transition-state theory on rev-vdW-DF2//r²SCAN+rVV10 gives the reaction [C4H9S]* + HfCp2Me2 → Me* + [C4H9S]Hf(C5H5)2Me (HfCp2Me2 = bis(cyclopentadienyl)dimethylhafnium) at a full inhibitor layer of butanethiol (bound by BuSH → C4H9S* + ½ H2; 6.1 per nm²) on bare W(110) (1.48 nm² cell, gas at 10 Pa) (remark: not checked against measurements; from a constrained structure, not a true saddle; with estimated vibrations) an Arrhenius activation energy referenced to the adsorbed state at 250 °C of 8.55 eV, a base-10 logarithm of the unimolecular rate constant from the adsorbed state in s⁻¹ at 250 °C of -72.4 and a log10 of the reaction probability per surface collision at 250 °C of -87.5. transition-state theory on r²SCAN+rVV10 gives the reaction EtOH → OEt* + H* (by O-H scission, with the H going to the surface's N; EtOH = ethanol) on pristine cubic TaN(100), distorted (1.54 nm² slab cell, gas phase at 10 Pa) (remark: this method missed its lab check on sticking probabilities; a structure isn't fully relaxed; the ideal slab's distortion is peculiar to this cell) an Arrhenius activation energy referenced to the adsorbed state at 250 °C of 0.13 eV, a log10 of the first-order pre-exponential factor for reaction of the adsorbed species in s⁻¹ at 250 °C of 12.7, a base-10 logarithm of the unimolecular rate constant from the adsorbed state in s⁻¹ at 250 °C of 11.5, a log10(k_rev/s⁻¹) at 250 °C of 5.2 and a log10 of the site-normalized forward reaction rate in s⁻¹ at 250 °C, treating the reaction as irreversible of 4.5. transition-state theory on rev-vdW-DF2//r²SCAN+rVV10 gives the reaction Mo(cht)(CO)3 → C10H7MoO3* + H* (by C-H scission, on the surface's metal atoms; Mo(cht)(CO)3 = tricarbonyl(cycloheptatriene)molybdenum) at a full inhibitor layer of 3-hexyne (bound by hexyne → C6H9* + ½ H2; 2.8 per nm²), less one molecule per cell, on clean TiN(100) (1.78 nm² slab cell, gas phase at 10 Pa) (remark: not checked against measurements; from a constrained structure, not a true saddle; its electronic state is in doubt; other bonds change too; with estimated vibrations) an Arrhenius activation energy referenced to the adsorbed state at 250 °C of 1.52 eV and a base-10 logarithm of the unimolecular rate constant from the adsorbed state in s⁻¹ at 250 °C of -1.5. transition-state theory on optB88-vdW//r²SCAN+rVV10 gives the reaction O-H* + Ru(EtCp)2 → O-Ru(EtCp)* + EtCpH (Ru(EtCp)2 = bis(ethylcyclopentadienyl)ruthenium) at a full inhibitor layer of acetylacetone (enol) (bound by Hacac + OH* → C5H7O2* + H2O; 2.5 per nm²) on model Ru native oxide: disordered RuO₂ overlayer on Ru(0001), 3.8 OH per nm² (1.57 nm² slab cell, gas phase at 10 Pa) (remark: not checked against measurements; its electronic state is in doubt; one patch of a glass that a learned potential made; with estimated vibrations) an Arrhenius activation energy referenced to the adsorbed state at 250 °C of 3.43 eV, a base-10 logarithm of the unimolecular rate constant from the adsorbed state in s⁻¹ at 250 °C of -20.4, a log10(k_rev/s⁻¹) at 250 °C of 7.8 and a log10 of the reaction probability per surface collision at 250 °C of -24.2. transition-state theory on r²SCAN+rVV10 gives the reaction O-H* + MoCl5 → O-MoCl4* + HCl at a full inhibitor layer of acetylacetone (enol) (bound by Hacac + OH* → C5H7O2* + H2O; 3.3 per nm²) on amorphous HfO₂ surface with an OH density of 6.7 nm⁻² (1.19 nm² slab cell, gas phase at 10 Pa) (remark: not checked against measurements; an electron may have moved between the precursor and the surface; from a constrained structure, not a true saddle; one patch of a glass that a learned potential made; the adsorbed precursor is ionized, so this holds only at about one per cell; with estimated vibrations) an Arrhenius activation energy referenced to the adsorbed state at 400 °C of 0.90 eV, a log10 of the first-order pre-exponential factor for reaction of the adsorbed species in s⁻¹ at 400 °C of 10.5 and a base-10 logarithm of the unimolecular rate constant from the adsorbed state in s⁻¹ at 400 °C of 3.8. transition-state theory on rev-vdW-DF2//r²SCAN+rVV10 gives the reaction [C6H6O3P]* + HfCl4 → Cl* + [C6H6O3P]HfCl3* at a full inhibitor layer of phenylphosphonic acid (bound by PhPO3H2 → PC6H6O3* + ½ H2; 4.7 per nm²) on clean copper (111) surface (1.48 nm² slab cell, gas phase at 10 Pa) (remark: not checked against measurements; a higher saddle may lie on the way; from a constrained structure, not a true saddle; includes a rearrangement of the surface; with estimated vibrations) an Arrhenius activation energy referenced to the adsorbed state at 250 °C of 1.32 eV, a base-10 logarithm of the unimolecular rate constant from the adsorbed state in s⁻¹ at 250 °C of 0.1, a log10(k_rev/s⁻¹) at 250 °C of 9.0 and a log10 of the site-normalized forward reaction rate in s⁻¹ at 250 °C, treating the reaction as irreversible of -10.3. transition-state theory on optB88-vdW//r²SCAN+rVV10 predicts that the reaction [C6H5O3P]H* + MoO2Cl2 → [C6H5O3P]MoO2Cl* + HCl at a full inhibitor layer of phenylphosphonic acid (bound by PhPO3H2 + OH* → PC6H6O3* + H2O; 3.4 per nm²) on amorphous SiO₂ surface with an OH density of 4.1 nm⁻² (1.45 nm² slab cell, gas phase at 10 Pa) (remark: not checked against measurements; one patch of a glass that a learned potential made; the slab has a lower form; with estimated vibrations) has an Arrhenius activation energy referenced to the adsorbed state at 400 °C of 1.16 eV, a base-10 logarithm of the unimolecular rate constant from the adsorbed state in s⁻¹ at 400 °C of 4.5 and a log10 of the reaction probability per surface collision at 400 °C of -5.4. transition-state theory on rev-vdW-DF2//r²SCAN+rVV10 gives the reaction C2F3O2* + H2 → CF3COOH + H* at a full inhibitor layer of CF3COOH (bound by CF3COOH → C2O2F3* + ½ H2; 6.3 per nm²) on clean ruthenium (0001) surface (1.57 nm² slab cell, gas phase at 10 Pa) (remark: r2SCAN+rVV10 missed its lab check on layers' densities and losses) an Arrhenius activation energy referenced to the adsorbed state at 250 °C of 0.81 eV, a base-10 logarithm of the unimolecular rate constant from the adsorbed state in s⁻¹ at 250 °C of 4.8, a log10(k_rev/s⁻¹) at 250 °C of 8.3 and a log10 of the reaction probability per surface collision at 250 °C of -6.9. transition-state theory on optB88-vdW//r²SCAN+rVV10 gives the reaction Ru(PhEt)(Et-chd) → Ru(PhEt)* + Et-chd (Ru(PhEt)(Et-chd) = (1-ethyl-1,4-cyclohexadiene)(ethylbenzene)ruthenium) on amorphous InGaZnO₄ surface with an OH density of 6.9 nm⁻² (1.16 nm² slab cell, gas phase at 10 Pa) (remark: r2SCAN+rVV10 missed its lab check on sticking probabilities; a lower path may exist; crowded by its periodic images; one patch of a glass that a learned potential made; the saddle may be that of another motion; the slab has a lower form; with estimated vibrations) an Arrhenius activation energy referenced to the adsorbed state at 250 °C of 1.53 eV and a base-10 logarithm of the unimolecular rate constant from the adsorbed state in s⁻¹ at 250 °C of -1.3. transition-state theory on optB88-vdW//r²SCAN+rVV10 predicts that the reaction Si(NCO)4 → Si(NCO)3* + NCO* at a full inhibitor layer of butanethiol (bound by BuSH → C4H9S* + ½ H2; 5.9 per nm²), less one molecule per cell, on clean molybdenum (110) surface (1.54 nm² slab cell, gas phase at 10 Pa) (remark: not checked against measurements; from a constrained structure, not a true saddle; the inhibitors move aside, over an unknown barrier; the top may be a constrained point on the way into the layer; with estimated vibrations) has an Arrhenius activation energy referenced to the adsorbed state at 250 °C of 1.28 eV, a base-10 logarithm of the unimolecular rate constant from the adsorbed state in s⁻¹ at 250 °C of -0.2, a log10(k_rev/s⁻¹) at 250 °C of 1.6 and a log10 of the site-normalized forward reaction rate in s⁻¹ at 250 °C, treating the reaction as irreversible of -7.9. transition-state theory on ωB97M-V//r²SCAN+rVV10 predicts that the reaction Ru(EtCp)* + H2 → RuH(EtCp)* + H* (with that H on an atom that held the fragment) on product state of O-H* + Ru(EtCp)(dmpd) → O-Ru(EtCp)* + Hdmpd on a-Al₂O₃ at 7.2 OH nm⁻² (1.11 nm² slab cell, gas phase at 10 Pa) (remark: not checked against measurements; a bond of the adsorbed molecule is much longer than in the gas; one patch of a glass that a learned potential made; the slab has a lower form) has an Arrhenius activation energy referenced to the adsorbed state at 250 °C of 0.99 eV, a base-10 logarithm of the unimolecular rate constant from the adsorbed state in s⁻¹ at 250 °C of 3.5 and a log10 of the site-normalized forward reaction rate in s⁻¹ at 250 °C, treating the reaction as irreversible of -5.9. transition-state theory on optB88-vdW//r²SCAN+rVV10 gives the reaction O-H* + Ru(tmm)(CO)3 → O-Ru(CO)3(tmm·H)* (Ru(tmm)(CO)3 = tricarbonyl(trimethylenemethane)ruthenium) at a full inhibitor layer of bis(dimethylamino)dimethylsilane (bound by SiMe2(NMe2)2 + H* → SiC4H12N* + C2H7N; 2.0 per nm²), less one molecule per cell, on a-MoO₃ surface (4.1 OH nm⁻²) representing the native oxide of molybdenum (1.46 nm² slab cell, gas phase at 10 Pa) (remark: not checked against measurements; an unconfirmed saddle; one patch of a glass that a learned potential made; with estimated vibrations) an Arrhenius activation energy referenced to the adsorbed state at 250 °C of 1.29 eV, a base-10 logarithm of the unimolecular rate constant from the adsorbed state in s⁻¹ at 250 °C of -0.2, a log10(k_rev/s⁻¹) at 250 °C of -4.2 and a log10 of the reaction probability per surface collision at 250 °C of -7.8. transition-state theory on r²SCAN+rVV10 predicts that the reaction N-H* + Ni(dmap)2 → N-Ni(dmap)* + Hdmap (Ni(dmap)2 = bis(1-dimethylamino-2-propoxo)nickel) on a-Si₃N₄ with 4.3 NH₂/nm² and 4.3 NH/nm² (2.33 nm² slab cell, gas phase at 10 Pa) (remark: this method missed its lab check on sticking probabilities; a lower, reacted state exists; a structure isn't fully relaxed; its edge-sharing tetrahedra may be unusually reactive; its electronic state is in doubt; one patch of a glass that a learned potential made; the slab has a lower form) has an Arrhenius activation energy referenced to the adsorbed state at 250 °C of 1.16 eV, a log10 of the first-order pre-exponential factor for reaction of the adsorbed species in s⁻¹ at 250 °C of 13.7, a base-10 logarithm of the unimolecular rate constant from the adsorbed state in s⁻¹ at 250 °C of 2.5, a log10(k_rev/s⁻¹) at 250 °C of 13.0 and a log10 of the reaction probability per surface collision at 250 °C of -5.8.